{"compound": "Zr₈Cu", "space_group": "I4/mmm", "method": "DFT (r2SCAN)", "states at the Fermi level [per eV per atom]": 1.27}
{"compound": "MnCu4", "space_group": "I4/m", "method": "DFT (r2SCAN)", "states at the Fermi level [per eV per atom]": 0.31}
{"compound": "Pt₆Cu₅Si", "space_group": "Cmmm", "method": "DFT (r2SCAN)", "states at the Fermi level [per eV per atom]": 0.34}
{"compound": "Sc₄ZnSnO", "space_group": "Cmcm", "method": "DFT (r2SCAN)", "states at the Fermi level [per eV per atom]": 0.32}